{"compound": "KMn3O6", "space_group": "Cm", "method": "r2SCAN+U", "formation enthalpy [eV atom⁻¹]": -2.0}
{"compound": "Ni₃FeO₄", "space_group": "Cmmm, No. 65", "method": "r2SCAN+U", "formation enthalpy [eV atom⁻¹]": -1.3}